Computed values

[Ru(CH$_2$N$_5$)$_2$(H$_2$O)$_4$] species in an aqueous medium, octahedral, singlet, ligand bound by 2 ring N; ligand, in any protonation state: 5-aminotetrazolate
functional: B3LYP-D4/C-PCM with no outer waters
shortest bond length from Ru to the ligand's ring N: 2.006 Å
longest bond length from Ru to the ligand's ring N: 2.026 Å
shortest Ru–OH2 bond length: 2.140 Å
longest Ru–OH2 bond length: 2.192 Å